First-principles data

Compound	Space group	Case	Method	PBEsol energy above the lower-energy polymorph reported for this attempt [meV per atom]
tetragonal lutetium digermanate	-	compare: structure	PBEsol against the same structure	42
Fe2P-type Pt2Ge	-	compare: structure	PBEsol against the same structure	27
YPd2In	Fm-3m	compare: structure	PBEsol against the same structure	1
Y2Pd6B	P4/mmm	compare: structure	PBEsol against the same structure	49
C15 YPt2	-	compare: structure	PBEsol against the same structure	5
AlAsO4	I41md	compare: structure	PBEsol against the same structure	-28
WTcIr2	Pmm2	compare: structure	PBEsol against the same structure	24
CsCl-type LiAg	-	compare: structure	PBEsol against the same structure	8
MgPt	P213	compare: structure	PBEsol against the same structure	162
MgTeO4	Cmmm	compare: structure	PBEsol against the same structure	21